First-principles data

formula	system	method	closest Sc-Ru separation at the solute atom [angstrom]	net Bader charge of the Sc solute [e]	Voronoi polyhedral volume of the Sc solute atom [Å^3]
Sc at the Σ7 (21-30)[0001] symmetric tilt grain boundary in hcp Ru	most stable site, one solute atom per 0.61 nm²	r²SCAN	2.73	1.60	17.6